Simulation summary

When a neutral Mn antisite on the Ti site (Mn_Ti) in pyrophanite (MnTiO3) (40-atom supercell) is calculated with PBE, the mean outward relaxation of the nearest neighbours around the defect is -0.036 Å and the largest host-atom relaxation distance is 0.053 Å.
We ran r²SCAN on a neutral Bi-on-Zn antisite in KZnBi (space group P4/nmm) (24-atom cell) and found that its mean outward relaxation of the nearest neighbours around the defect is 0.204 Å and its largest host-atom relaxation distance is 0.213 Å.
We ran rVV10 on a neutral missing Br atom (v_Br) (site 2 of 3) in Br3 O1 Sb1 (space group C2/m) (30-atom supercell) and found that its mean outward relaxation of the nearest neighbours around the defect is -0.085 Å and its largest host-atom relaxation distance is 0.357 Å.
We ran PBEsol on a neutral missing In atom (v_In) (site 1 of 3) in ordered In0.5Ga0.5N (space group P3m1) (36-atom supercell) and found that its mean outward relaxation of the nearest neighbours around the defect is 0.084 Å and its largest host-atom relaxation distance is 0.197 Å.
We ran PBEsol on a neutral missing Zr atom (v_Zr) in ordered Hf0.5Zr0.5Mo2 (space group F-43m) (24-atom supercell) and found that its mean outward relaxation of the nearest neighbours around the defect is -0.013 Å and its largest host-atom relaxation distance is 0.013 Å.
When a neutral missing Sr atom (v_Sr) in Ni2 Sb2 Sr1 Ti1 (space group R3m) (24-atom supercell) is calculated with PBEsol, the mean outward relaxation of the nearest neighbours around the defect is -0.027 Å and the largest host-atom relaxation distance is 0.064 Å.
We ran PBEsol on a neutral Al antisite on the Y site (Al_Y) in D019 YAl3 (24-atom supercell) and found that its mean outward relaxation of the nearest neighbours around the defect is -0.130 Å and its largest host-atom relaxation distance is 0.240 Å.
When a neutral Mg vacancy in BaSrMgTeO6 (space group F-43m) (40-atom cell) is calculated with PBEsol, the mean outward relaxation of the nearest neighbours around the defect is 0.047 Å and the largest host-atom relaxation distance is 0.170 Å.
When a neutral missing Zn atom (v_Zn) in As1 Na1 Zn1 (space group P4/nmm) (24-atom supercell) is calculated with r²SCAN, the mean outward relaxation of the nearest neighbours around the defect is 0.007 Å and the largest host-atom relaxation distance is 0.151 Å.
When a neutral Si antisite on the Pt site (Si_Pt) in Pd1 Pt1 Si1 (space group F-43m) (24-atom supercell) is calculated with r²SCAN, the mean outward relaxation of the nearest neighbours around the defect is 0.033 Å and the largest host-atom relaxation distance is 0.037 Å.
When a neutral B-on-P antisite in AlBNP (space group P-6m2) (under +1.5% of biaxial strain in the (0001) plane (on the ordered crystal's own axes), 48-atom cell) is calculated with PBE+D3(BJ), the mean outward relaxation of the nearest neighbours around the defect is -0.137 Å and the largest host-atom relaxation distance is 0.137 Å.
We ran r²SCAN on a neutral Se antisite on the S site (Se_S) in ordered ZnS0.5Se0.5 (space group P-4m2) (32-atom supercell) and found that its mean outward relaxation of the nearest neighbours around the defect is 0.088 Å and its largest host-atom relaxation distance is 0.088 Å.
We ran PBE on a neutral As antisite on the P site (As_P) in ordered AlAs0.5P0.5 (space group P-4m2) (32-atom supercell) and found that its mean outward relaxation of the nearest neighbours around the defect is 0.067 Å and its largest host-atom relaxation distance is 0.067 Å.
We ran PBE+D3(BJ) on a neutral In antisite on the Ga site (In_Ga) in ordered In0.75Ga0.25Te0.5Se0.5 (space group P3m1) (32-atom supercell) and found that its mean outward relaxation of the nearest neighbours around the defect is 0.126 Å and its largest host-atom relaxation distance is 0.191 Å.
We ran PBEsol on a neutral missing Cl atom (v_Cl) in Ba2 Cl1 Cu1 O2 (space group R-3m) (24-atom supercell) and found that its mean outward relaxation of the nearest neighbours around the defect is 0.004 Å and its largest host-atom relaxation distance is 0.005 Å.
When a neutral missing Cd atom (v_Cd) (site 4 of 4) in ordered Mg0.2Cd0.8S0.2Te0.8 (space group Cm) (30-atom supercell) is calculated with PBE, the mean outward relaxation of the nearest neighbours around the defect is -0.254 Å and the largest host-atom relaxation distance is 0.277 Å.
We ran LDA on a neutral missing O atom (v_O) (site 3 of 6) in Ba2 O9 Sr1 Ti3 (space group P4mm) (30-atom supercell) and found that its mean outward relaxation of the nearest neighbours around the defect is 0.108 Å and its largest host-atom relaxation distance is 0.119 Å.
When a neutral Se vacancy (site 2 of 4) in Hf3ZrSe8 (space group P-3m1) (36-atom cell) is calculated with PBE+D3(BJ), the mean outward relaxation of the nearest neighbours around the defect is 0.315 Å and the largest host-atom relaxation distance is 0.339 Å.
We ran PBEsol on a neutral Sc antisite on the In site (Sc_In) in In1 N3 Sc2 (space group C2/m) (24-atom supercell) and found that its mean outward relaxation of the nearest neighbours around the defect is -0.051 Å and its largest host-atom relaxation distance is 0.082 Å.
When a neutral missing Si atom (v_Si) (site 1 of 7) in Si7 Sn5 (space group P1) (24-atom supercell) is calculated with PBEsol, the mean outward relaxation of the nearest neighbours around the defect is -0.422 Å and the largest host-atom relaxation distance is 1.604 Å.
When a neutral Sb vacancy in Nb3Sb (space group Pm-3n) (32-atom cell) is calculated with r²SCAN, the mean outward relaxation of the nearest neighbours around the defect is -0.020 Å and the largest host-atom relaxation distance is 0.023 Å.
We ran r²SCAN on a neutral missing Al atom (v_Al) in ordered Sc0.4In0.2Al0.4N (space group R-3m) (40-atom supercell) and found that its mean outward relaxation of the nearest neighbours around the defect is 0.125 Å and its largest host-atom relaxation distance is 0.146 Å.
When a neutral missing Ge atom (v_Ge) (site 4 of 6) in Ge6 Si5 Sn1 (space group Cm) (36-atom supercell) is calculated with PBEsol, the mean outward relaxation of the nearest neighbours around the defect is -0.609 Å and the largest host-atom relaxation distance is 2.077 Å.
When a neutral missing Se atom (v_Se) (site 2 of 2) in S1 Se1 Sn1 (space group P3m1) (24-atom supercell) is calculated with PBE+D3(BJ), the mean outward relaxation of the nearest neighbours around the defect is 0.000 Å and the largest host-atom relaxation distance is 0.645 Å.